Computed values

| Compound | Case | Method | Remark | W 4f7/2 core-level binding energy relative to EF (calibrated against one experimental peak) [eV] | W 4f7/2 CLS relative to the substrate component [eV] |
|---|---|---|---|---|---|
| W(110), with half a layer of O in threefold hollows (2×1) | surface W atom (bonded to O and 10 W, and to F of the adsorbate; 1.2 Å below the adsorbate-free surface's top heavy atom; one of 3 alike) beside reacted MoF6 (split into F5Mo (on O and W) and F (on W)), coverage 0.88 per nm² | PBEsol ΔSCF on r2SCAN+rVV10 geometries | its lab check passed, but had no case like this; other products may be lower | 31.73 | 0.34 |